Calculated properties

Q: What does r2SCAN give for the Al2Rh3Fe (101) surface (P4/mmm, tetragonal) (11.2 Å film)?
A: The net magnetic moment μ is 0.75 μB per atom.

Task: estimate the r2SCAN result for a thin film exposing the (10-10) face of GaCo3Mg2 (about 8 Å thick (on the ordered crystal's own axes), with Cu for the outermost Co).
Answer: average DOS within approximately ±0.2 eV of the Fermi level 0.544 states/eV per atom, degree of spin polarisation around E_F -25.01 % and max. atomic spin moment m_s 1.708 μB

Task: estimate the LDA result for Fe substituting for Sn in a sheet of SnSeTe (1 in 8).
Answer: work function φ 5.29 eV

Q: What does HLE17 give for the MoCaBa2O6 (010) surface (C2/m, monoclinic) (8.8 Å film)?
A: The valence band maximum below the vacuum level is 6.61 eV.

Q: What does optB88-vdW give for the Pb_Sb defect in Y5Sb3 (P63/mcm, hexagonal) (1 in 12) (remark: doubtful: it includes the strain energy of another functional's geometry)?
A: The ΔE_sub is 1.01 eV.

Task: estimate the HSE06 result for a thin film exposing the (010) face of NiCo2AgF8 (about 10 Å thick (on the ordered crystal's own axes), with Br for the outermost F).
Answer: net magnetic moment μ 0.68 μB per atom

Q: What does LDA give for the MoTiN (110) surface (I41md, tetragonal) (5.9 Å film)?
A: The average DOS within approximately ±0.2 eV of the Fermi level is 0.984 states/eV per atom.

Q: What does HSE06 give for SnCu2MgSe4 (P-42m, tetragonal)?
A: The bulk modulus B is 56 GPa.